DFT results

Cs2AgIrCl6 (Fm-3m) by vdW-DF3-opt2 -> E_f -1.30 eV per atom
ZrRu2Ge (Fm-3m), on the lattice of TiRu2Ge by r2SCAN meta-GGA -> mean NN distance 2.618 angstrom, average Zr-site bond length (8 nearest neighbors) 2.618 angstrom